formula, symmetry, theory, remark, result, experiment
Zn3WN4, I-42m, r2SCAN, -, bulk-to-shear modulus ratio 2.39; P-wave velocity VP 5.83 km s⁻¹; shear wave velocity 3.02 km s⁻¹; mean sound velocity vm 3.38 km s⁻¹; Debye temp. 438 K; κ_min 1.3 W m⁻¹ K⁻¹, -
Al3Pd2Ti3, Immm, r2SCAN, -, Fermi-level density of states 0.52 per eV per atom, -
C8H12CdCl2N6O6, P-1, r2SCAN+rVV10, -, hole effective mass at 4° from the normal to the ab plane 3.5 m_0; effective hole mass 10° away from the [110] direction 17 m_0, -
CrTe8Ti3, R-3m, r2SCAN+rVV10, -, atomic volume 27.9 A^3/atom, -
Bi2MnSe4, C2/m, r2SCAN+rVV10, -, hole mass along the b-axis 0.64 m_0; effective hole mass 20° away from the [10−1] direction 0.66 m_0; effective hole mass 21° away from the [101] direction 0.84 m_0, -
SrTi2F10, C2/c, r2SCAN, -, C44 18.5 GPa; C55 58.7 GPa; C66 25.9 GPa; C15 -4.8 GPa; C25 -10.8 GPa; C35 -5.9 GPa, -
Au2LaPt3, P6/mmm, r2SCAN, -, shortest Pt–Au distance 2.74 Å; shortest La–Au distance 3.18 Å, -
C2GaNb4S, P-6m2, r2SCAN, -, unscreened free-electron (Drude) plasma energy 4.50 eV; lowest unscreened intraband plasma energy over electric-field directions 1.83 eV; energy of the lowest plasmon mode 21.56 eV; Q_LSP (−ε′/ε″) at 633 nm 0.09; absorptance averaged over the solar spectrum in the opaque limit 40 %; daylight transmittance of a 10 nm film 28 %, -
SrO, P63/mmc, HSE06, -, theoretical band gap 4.70 eV, SrO (Fm-3m): band gap = 5.8 eV
C16H11NO3, P-1, r2SCAN+rVV10, -, "2p orbital population per C atom (occupied states) 2.7; carbon 2p band centre (filled states only, valence band top at zero) -5.48 eV; 1s orbital population per H atom (occupied states) 0.6; hydrogen 1s band centre (filled states only, valence band top at zero) -6.63 eV; 2p orbital population per O atom (occupied states) 4.6; oxygen 2p band centre (filled states only, valence band top at zero) -4.37 eV", -
SbSe6Tl5, C2/m, r2SCAN+rVV10, -, reflectance at 450 nm 50 %; reflectance at 550 nm 48 %; reflectance at 633 nm 45 %; reflectance at 650 nm 44 %, -
NiAu2(NH3)2(CN)4, C2/c, r2SCAN+rVV10, -, theoretical band gap 1.65 eV, -
AlCo2Fe2GaTi2, P-4m2, r2SCAN, -, bulk-to-shear modulus ratio 1.46; P-wave velocity VP 7.39 km s⁻¹; shear wave velocity 4.42 km s⁻¹; mean sound velocity vm 4.89 km s⁻¹; Debye temp. 638 K; κ_min 1.7 W m⁻¹ K⁻¹, -
InPd6Zn5, Cmmm, r2SCAN, -, Pd 4d partial density of states at the Fermi level per eV per Pd atom 0.14; Zn 3d partial density of states at the Fermi level per eV per Zn atom 0.006; In 5s partial density of states at the Fermi level per eV per In atom 0.062; In 5p partial density of states at the Fermi level per eV per In atom 0.50, -
Br2ClPr, P21/m, HSE06, 4f levels left out, theoretical band gap 4.68 eV, -
B2PrRu3, P6/mmm, r2SCAN, -, compression modulus 227 GPa, -